Calculated properties

Within rVV10, ordered W$_{0.5}$Mo$_{0.5}$Te$_2$ in Pmmn (+1.5% strain along [001], no Poisson relaxation) is found to have a lowest optical-branch frequency at the BZ center (negative for an imaginary mode) of 20.88 cm^-1.